- HfZr12In3 intermetallic (space group P4/mmm): r2SCAN meta-GGA unscreened Drude ħω_p 2.79 eV, unscreened plasma energy (minimum over polarisation directions) 2.43 eV, position of the lowest plasmon resonance 15.90 eV, localised surface plasmon Q factor (−ε1/ε2) for 633 nm light 0.19, opaque-surface solar absorptance α_sol 38 %, daylight transmission at 10 nm thickness 22 %
- LaNi4Cu8 intermetallic (space group I4/mmm): r2SCAN meta-GGA bulk resistivity times mean free path along the axis where the product is largest 15.4 ×10⁻¹⁶ Ω m²
- K4CuAuSb2 (potassium copper gold antimonide) (space group C2/m): r2SCAN+rVV10 conduction-band effective mass 0.40 mₑ
- Ti11Ni4Ga9 intermetallic (space group Cmmm): r2SCAN meta-GGA mean atoms-in-molecules (AIM) basin volume for Ti 11.3 Å3, mean atoms-in-molecules (AIM) basin volume for Ni 15.8 Å3, mean atoms-in-molecules (AIM) basin volume for Ga 18.7 Å3